Computed values

formula  case  method  remark  change in peak tensile stress relative to the pristine grain boundary [%]
interstitial C at the Σ5 (310)[001] symmetric tilt grain boundary in bcc Mo  one C atom per 0.31 nm² of boundary, pulled along its normal at 0 K with the lateral lattice held, 52-site bicrystal 5.2 Å across at its narrowest with boundaries 13 Å apart  r2SCAN  not checked against measurements; too small to tell from the scatter between runs  8.7